{"compound": "SrIrF₅", "space_group": "#15", "method": "DFT-r2SCAN", "energy above the convex hull [meV atom⁻¹]": 94, "cohesive energy (E_coh) [eV atom⁻¹]": 4.56, "crystallographic density Dx [g/cm³]": 5.32, "ΔHf (incl. SOC) [eV atom⁻¹]": -2.678}
{"compound": "PdAg₇", "space_group": "#225", "method": "DFT-r2SCAN", "Pd 4d electron count per atom (filled states)": 9.6, "DOS-weighted average of E − EF over occupied Pd 4d states [eV]": -2.18, "Ag 4d electron count per atom (filled states)": 9.9, "DOS-weighted average of E − EF over occupied Ag 4d states [eV]": -4.66}
{"compound": "Ba₂CrSe₄", "space_group": "#62", "method": "r2SCAN+rVV10", "V/N [A^3/atom]": 29}
{"compound": "Ra2GeTe2Se2", "space_group": "P21/m", "method": "r2SCAN+rVV10", "shortest Ge–Se distance [Å]": 2.36, "shortest Ge–Te distance [Å]": 2.58, "shortest Ra–Se distance [Å]": 3.39}
{"compound": "grandidierite (MgAl₃SiO₆(BO₃))", "method": "DFT-r2SCAN", "EFG tensor eigenvalue Vzz for B [×10²¹ V/m²]": 2.50, "(Vxx − Vyy)/Vzz at the B site": 0.18, "magnitude of the B quadrupole coupling constant [MHz]": 2.45, "B NQR frequency ν_NQR (highest line) [MHz]": 1.23}
{"compound": "FeCo4Ni4", "space_group": "I4/mmm", "method": "DFT-r2SCAN", "imaginary dielectric function ε2 (interband only) at 3 eV": 15, "imaginary dielectric function ε2 (interband only) at 5 eV": 4.3}
{"compound": "rubidium copper trichloride", "space_group": "#60", "method": "r2SCAN+rVV10", "separation of the two highest valence bands in the VBM spin channel [eV]": 0.00}
{"compound": "rock-salt LuTe", "space_group": "Fm-3m", "method": "r2SCAN+rVV10", "density of states at the Fermi energy including spin-orbit interaction [per eV per atom]": 0.52}
{"compound": "Rb₂PmDySe₄", "space_group": "#10", "method": "r2SCAN+rVV10", "average Bader charge of Rb [e]": 0.79, "average Bader charge of Pm [e]": 1.88, "average Bader charge of Dy [e]": 1.91, "average Bader charge of Se [e]": -1.34}
{"compound": "LaIn₂Sn₂", "space_group": "#63", "method": "DFT-r2SCAN", "volume-normalised absorption cross-section of a small spherical particle in water over 400–700 nm [μm²/μm³]": 11, "volume-normalised absorption cross-section of a small spherical particle in water over 700–1350 nm [μm²/μm³]": 2.7}
{"compound": "Y₂RuIr₃Si₄", "space_group": "#115", "method": "DFT-r2SCAN", "Re(ε) at 633 nm": 1.2, "dielectric loss factor ε″ at 633 nm wavelength": 16}
{"compound": "Nd₂NiO₄", "space_group": "#64", "method": "r2SCAN+U", "remark": "4f levels left out", "energy above the convex hull [meV atom⁻¹]": 28, "crystallographic density Dx [g/cm³]": 7.44, "μ_net without 4f moments [μB per formula unit]": 0.00}